Simulation summary

fivefold-coordinated site on the α-AlF3 (01-12) surface, reaction Al* + F* + Zn(C2H5)2(g) → Al(C2H5)* + ZnF(C2H5)(g) at a top Al atom (originally bonded to 5 F), cell area 1.92 nm² by HSE06-D3(BJ)//r2SCAN+rVV10 (remark: not checked against measurements; a state may be metastable) → reaction energy of the ligand's uptake 1.32 eV
F-terminated β-Ga2O3(010) (11.6 F/nm²), reaction GaI2* + F* + HI(g) → GaI3* + HF(g) at a top Ga atom (originally bonded to 3 F and 2 O), cell area 1.37 nm² by r2SCAN+rVV10 (remark: not checked against measurements; a state may be metastable; the surface is metastable, as it has a lower form) → reaction energy of the ligand's uptake -0.05 eV
sixfold-coordinated site on GaF3(01-12), reaction Ga(CH3)* + F* + CH4(g) → Ga(CH3)2* + HF(g) at a top Ga atom (originally bonded to 6 F), cell area 2.01 nm² by RPBE//r2SCAN+rVV10 (remark: not checked against measurements; a state may be metastable) → reaction energy of the ligand's uptake 1.52 eV
(01-12) InF3 surface, reaction In(CH3)2* + F* + CH4(g) → In(CH3)3* + HF(g) at a top In atom (originally bonded to 6 F), cell area 1.17 nm² by rev-vdW-DF2//r2SCAN+rVV10 (remark: not checked against measurements; a state may be metastable) → reaction energy of the ligand's uptake 1.97 eV
(111) CaF2 surface, reaction Ca* + F* + CH3COOH(g) → Ca(CH3COO)* + HF(g) at a top Ca atom (originally bonded to 7 F), cell area 1.52 nm² by rev-vdW-DF2//r2SCAN+rVV10 (remark: not checked against measurements) → reaction energy of the ligand's uptake 0.18 eV
unmodified α-Al2O3(0001) surface, reaction Al(Me2amd)2* + H(Me2amd)(g) → Al(Me2amd)3* + H* (on O) (Me2amd = N,N'-dimethylacetamidinate) at a top Al atom (originally bonded to 3 O), cell area 1.37 nm² by RPBE//r2SCAN+rVV10 (remark: not checked against measurements; a state may be metastable) → reaction energy of the ligand's uptake 2.00 eV
F-terminated m-HfO2(-111) (18.3 F nm⁻²), reaction Hf(acac)* + F* + Sn(acac)2(g) → Hf(acac)2* + SnF(acac)(g) at a top Hf atom (originally bonded to already come out onto the surface, 6.3 Å from its site, and has 6 F), restructured surface, 1.31 nm² supercell by r2SCAN+rVV10 (remark: not checked against measurements; the surface has many rebuilt forms, and lower ones may exist; the surface is metastable, as it has a lower form) → reaction energy of the ligand's uptake -0.99 eV
HfF4(100), reaction Hf* + F* + C2H6(g) → Hf(C2H5)* + HF(g) at a top Hf atom (originally bonded to 6 F), 1.52 nm² cell by RPBE//r2SCAN+rVV10 (remark: not checked against measurements) → reaction energy of the ligand's uptake 2.65 eV
fluorinated (10-10)-oriented wurtzite ZnO, fluorine areal density 11.9×10¹⁴ cm⁻², reaction Zn* + F* + Htfac(g) → Zn(tfac)* + HF(g) (tfac = trifluoroacetylacetonate) at a top Zn atom (originally bonded to 4 F and 1 O), cell area 1.34 nm² by RPBE//r2SCAN+rVV10 (remark: not checked against measurements; the surface is metastable, as it has a lower form) → reaction energy of the ligand's uptake 1.03 eV
MgF2(110), reaction Mg* + F* + Ga(NMe2)3(g) → Mg(NMe2)* + GaF(NMe2)2(g) at a top Mg atom (originally bonded to 5 F), 1.58 nm² cell by RPBE//r2SCAN+rVV10 (remark: not checked against measurements) → reaction energy of the ligand's uptake 2.02 eV
ScF3(100) (5-fold-coordinated site), reaction Sc* + F* + HNMe2(g) → Sc(NMe2)* + HF(g) at a top Sc atom (originally bonded to 5 F), cell area 1.62 nm² by r2SCAN+rVV10 (remark: not checked against measurements; a state may be metastable) → reaction energy of the ligand's uptake 1.10 eV
fluorinated bixbyite Y2O3(111) with 3.1 F/nm², reaction Y(CH3)* + F* + CH4(g) → Y(CH3)2* + HF(g) at a top Y atom (originally bonded to 3 O and 3 F), cell area 1.94 nm² by r2SCAN+rVV10 (remark: not checked against measurements; a state may be metastable) → reaction energy of the ligand's uptake 3.09 eV